DFT results

Calculations on the La_i^0 defect in LaFeSi in No. 129 (24-atom cell) with PBEsol yield a density of electronic states g(E) within roughly 0.4 eV on either side of the Fermi level of 0.723 states/eV per atom. With HSE06@PBE, we obtain for the Al_Ga^0 defect in In2GaAlN4 in No. 82 (32-atom cell) a calculated largest energy gap near the Fermi level of 1.947 eV and a calculated HOMO-LUMO energy gap ΔEHL of 1.947 eV. Calculations on Ga4Al2P3N3 in No. 6 with PBEsol yield a volume per atom of 15 Å3/atom. With PBEsol, we obtain for the Zn_Ga defect (4-fold site) in InGa2AlO6 in No. 8 (1 in 8) a lattice parameter along the a axis of 12.41 Å, a b of 3.078 Å, a c-axis length of 5.963 Å, a mean dopant-site bond length (CN = 4) of 1.974 Å and a relative variation of the volume per atom of 0.636 %.